Computed values

| crystal | space group | case | method | remark | result |
|---|---|---|---|---|---|
| gas-phase dissociation MoO2Cl2(OMe2) → MoOCl2(OMe2) + O | - | - | ωB97M-V//ωB97X-D3(BJ) | not checked against measurements | D_0 5.34 eV |
| 4H-carborundum | P63mc | Ni interstitial defect (Ni_i), in the most stable geometry along its diffusion pathway | r²SCAN | not checked against measurements | isotropic elastic dipole in charge state 0 (positive for lattice expansion) 12.2 eV |
| Sr/Ge co-substituted wurtzite GaN with cation-site fractions of 25% Sr and 25% Ge | - | zero external stress, random alloy modelled by one Ga24Sr12Ge12N48 SQS | r2SCAN+rVV10 | the gap is narrow, which makes responses unsure | mean Z*⊥(Ga), perpendicular to c 2.74 e; mean Z*∥(Ga), parallel to c 2.82 e; mean Z*⊥(Sr), perpendicular to c 2.32 e; mean Z*∥(Sr), parallel to c 2.38 e; mean Z*⊥(Ge), perpendicular to c 3.20 e; mean Z*∥(Ge), parallel to c 3.13 e |
| α-quartz silicon(IV) oxide | - | Nb-for-Si substitution (Nb_Si) | HSE | a further charge may be stable; this method missed its lab check | most positive stable charge state 1 e |
| a free-standing (110) film of 4 cation layers cut from tetragonal (P42/nmc) HfO2 | - | indexed on a 3.6 × 3.6 × 5.2 Å cell, in-plane lattice relaxed, with areas as cut, bare, held to its symmetry | PBEsol on r2SCAN+rVV10 geometries | not checked against measurements | energy of the uncleaved crystal above the bulk monoclinic phase (space group P21/c) 134.8 meV per cation |
| substitutional Ge_(1−x)Sb_x (Fd-3m, x = 3.12%, [Sb] = 1.4×10²¹ cm⁻³) | - | periodically doped with neutral impurities, r2SCAN cell parameters from before doping, excluding SOC, CB edge read at the L point | HSE06 on r2SCAN geometries | this method missed its lab check; the sampled k-points may miss some valleys | EF − EV 1.215 eV; optical band gap widening 0.558 eV; electron optical effective mass 0.202 mₑ; ħω_p 3.06 eV |
| hydrogen–oxygen-vacancy complex in the vicinity of the Si(001)–HfO2 interface | - | 0.3 Å into the amorphous HfO2 from interface 1, the upper (001) face of Si against HfO2 | HISS | one site in one model; one charge is only metastable; the passivant doesn't stay bonded at the defect; the defect moves or rebonds away from this site; includes a wider rearrangement of the stack; the same calculation in HSE06 missed its lab check | Fermi energy relative to the Si VBM at which charge states +3 and +2 are equally stable 1.61 eV |
| low-density amorphous InGaZnO4 (5.24 g/cm³) | - | O atom (bonded to 1 In and 2 Ga; 3.96 Å from the defect) at an O vacancy holding one H (charge +1; as H on metal; the missing O was bonded to 1 In, 1 Ga and 1 Zn; nearest metals Zn at 1.8 Å, In at 2.0 Å, Ga at 2.8 Å, Zn at 3.0 Å and Zn at 3.3 Å) | r²SCAN | such values missed their lab check; a learned potential made the glass; the structure isn't a minimum in HSE06 | C_Q (e²qQ/h) of ¹⁷O 5.91 MHz; electric-field-gradient (EFG) asymmetry η 0.32 |
| gas-phase abstraction Ru(C6H6)(chd) + Cl → Ru(cyclo[CH2CHCHCHCHCH])(C6H6) + HCl | - | chd: 1,3-cyclohexadiene | ωB97X-D3(BJ) | - | activation entropy ΔS‡ at 298 K and 1 bar for the doublet pathway from isolated reactants -130.3 J/(mol K); vibrational zero-point component of Δ‡H on the doublet PES referenced to the separated reactants -14.9 kJ/mol |
| gaseous InH2(NiPr2) | - | name: (diisopropylamido)dihydridoindium | ωB97M-V//ωB97X-D3(BJ) | - | In 5p AO contribution to the excess-electron MO (optimized anion) 57 %; In 5s AO contribution to the excess-electron MO (optimized anion) 16 %; H 1s AO contribution to the excess-electron MO (optimized anion) 10 %; N 2p AO contribution to the excess-electron MO (optimized anion) 10 %; residual weight of the relaxed anion's extra-electron orbital after projecting out the occupied free-atom shells 4 %; root-mean-square (RMS) radius of the orbital occupied by the extra electron in the geometry-optimized anion 2.2 Å |
| beta-trisilicon tetranitride | - | Au interstitial migration, path: the lowest for long-range travel along one line, charge +1 | GGA-PBEsol | not checked against measurements | lowest principal value of the elastic dipole difference, saddle point minus orientation-averaged ground state (positive = expansive) -1.0 eV; ΔP2 (ΔP1 ≤ ΔP2 ≤ ΔP3), principal values of the saddle-point elastic dipole minus the orientation-averaged ground-state dipole, positive = expansive 0.6 eV; ΔP_max, largest principal elastic dipole of the transition state after subtracting the orientation-averaged ground-state dipole (positive for dilatation of the crystal) 0.6 eV |
| amorphous 10:1:1 indium-gallium-zinc oxide | - | O atom (bonded to 3 In and 1 Zn at 1.99 to 2.23 Å), defect-free, melt-quenched sample 4 | LAK on r2SCAN geometries | such values missed their lab check; a learned potential made the glass | C_Q (e²qQ/h) of ¹⁷O -2.75 MHz |